r²SCAN+rVV10 run on K3USn2S6 (C2/m) finished: sizes of spin moments (with spin-orbit coupling, U) = 1.12 μB
DFT-r2SCAN run on Bi3TcO7 (P21) finished: sizes of spin moments (with spin-orbit coupling, Tc) = 1.14 μB, net spin moment (with spin-orbit coupling) = 1.98 μB per formula unit
r²SCAN+U run on KTl2NpF8 (I-4m2) finished: sizes of spin moments (with spin-orbit coupling, Np) = 1.73 μB, net spin moment (with spin-orbit coupling) = 1.89 μB per formula unit
r²SCAN+U run on InGaUBr6 (P-31c) finished: sizes of spin moments (with spin-orbit coupling, U) = 1.86 μB, net spin moment (with spin-orbit coupling) = 1.90 μB per formula unit
r²SCAN+rVV10 run on NpSbTe (P4/nmm) finished: sizes of spin moments (with spin-orbit coupling, Np) = 3.64 μB
DFT-r2SCAN run on MnPtGe (P-6m2) finished: sizes of spin moments (with spin-orbit coupling, Mn) = 4.05 μB, net spin moment (with spin-orbit coupling) = 3.93 μB per formula unit
r²SCAN+rVV10 run on TlUSeS2 (Pmmn) finished: sizes of spin moments (with spin-orbit coupling, U) = 1.13 μB, net spin moment (with spin-orbit coupling) = 0.92 μB per formula unit
DFT-r2SCAN run on UHg2 (P6/mmm) finished: sizes of spin moments (with spin-orbit coupling, U) = 2.56 μB
DFT-r2SCAN run on Rb3Hg2F9 (P-3m1) finished: sizes of spin moments (with spin-orbit coupling, Hg) = 0.23 μB
DFT-r2SCAN run on Ni5Pt4Au (P4/mmm) finished: sizes of spin moments (with spin-orbit coupling, Pt) = 0.38 μB, net spin moment (with spin-orbit coupling) = 5.65 μB per formula unit
r²SCAN+U+rVV10 run on MnIBr2 (Cm) finished: sizes of spin moments (with spin-orbit coupling, Mn) = 4.21 μB, sizes of spin moments (with spin-orbit coupling, I) = 0.24 μB, net spin moment (with spin-orbit coupling) = 4.06 μB per formula unit
DFT-r2SCAN run on Na2Cu2PoO6 (C2/m) finished: sizes of spin moments (with spin-orbit coupling, Cu) = 0.64 μB
r²SCAN+U run on La3PuO8 (Cmcm) finished: sizes of spin moments (with spin-orbit coupling, Pu) = 1.11 μB
r²SCAN+rVV10 run on GdI (R-3m) finished: sizes of spin moments (with spin-orbit coupling, Gd) = 7.36 μB, net spin moment (with spin-orbit coupling) = 7.93 μB per formula unit
DFT-r2SCAN run on AmMgH4 (Cmc21) finished: sizes of spin moments (with spin-orbit coupling, Am) = 5.70 μB, net spin moment (with spin-orbit coupling) = 6.85 μB per formula unit
DFT-r2SCAN run on K3ReF8 (P63mc) finished: sizes of spin moments (with spin-orbit coupling, Re) = 0.95 μB
r²SCAN+U run on RbNpV2O8 (C2/m) finished: sizes of spin moments (with spin-orbit coupling, Np) = 1.62 μB, net spin moment (with spin-orbit coupling) = 1.88 μB per formula unit
DFT-r2SCAN run on K2PtNp3O12 (R-3m) finished: sizes of spin moments (with spin-orbit coupling, Np) = 0.92 μB, net spin moment (with spin-orbit coupling) = 0.95 μB per formula unit
DFT-r2SCAN run on Mn2Cu5Au5 (C2/m) finished: sizes of spin moments (with spin-orbit coupling, Mn) = 4.16 μB
r²SCAN+U run on TlAgNpBr6 (P-31c) finished: sizes of spin moments (with spin-orbit coupling, Np) = 2.85 μB, net spin moment (with spin-orbit coupling) = 2.88 μB per formula unit
DFT-r2SCAN run on Na2AmF6 (P-1) finished: sizes of spin moments (with spin-orbit coupling, Am) = 4.34 μB, net spin moment (with spin-orbit coupling) = 4.82 μB per formula unit
r²SCAN+U run on YRhNpO6 (P-31c) finished: sizes of spin moments (with spin-orbit coupling, Np) = 1.02 μB
DFT-r2SCAN run on CaPtSbO6 (P-31c) finished: sizes of spin moments (with spin-orbit coupling, Pt) = 0.21 μB, net spin moment (with spin-orbit coupling) = 0.76 μB per formula unit
DFT-r2SCAN run on Ba2CmSbO6 (R-3) finished: sizes of spin moments (with spin-orbit coupling, Cm) = 6.14 μB
DFT-r2SCAN run on TiWFe4 (F-43m) finished: sizes of spin moments (with spin-orbit coupling, Ti) = 0.32 μB, sizes of spin moments (with spin-orbit coupling, Fe) = 2.45 μB, net spin moment (with spin-orbit coupling) = 8.90 μB per formula unit
r²SCAN+rVV10 run on C10H6Br2Cl2CuI2N2 (C2/c) finished: sizes of spin moments (with spin-orbit coupling, Cu) = 0.59 μB, net spin moment (with spin-orbit coupling) = 1.00 μB per formula unit
DFT-r2SCAN run on Fr3Ag2F9 (P-3m1) finished: sizes of spin moments (with spin-orbit coupling, Ag) = 0.75 μB
DFT-r2SCAN run on Ta4FeGa (P4/mcc) finished: sizes of spin moments (with spin-orbit coupling, Fe) = 1.65 μB
DFT-r2SCAN run on LiCmW2O8 (P-1) finished: sizes of spin moments (with spin-orbit coupling, Cm) = 6.28 μB
DFT-r2SCAN run on Ti3TaMn4 (Pmmm) finished: sizes of spin moments (with spin-orbit coupling, Ta) = 0.29 μB, net spin moment (with spin-orbit coupling) = 2.56 μB per formula unit
r²SCAN+U+rVV10 run on Tl2WBr6 (I4/m) finished: sizes of spin moments (with spin-orbit coupling, W) = 1.35 μB
r²SCAN+U run on RbKPuF6 (P-31c) finished: sizes of spin moments (with spin-orbit coupling, Pu) = 3.36 μB, net spin moment (with spin-orbit coupling) = 3.86 μB per formula unit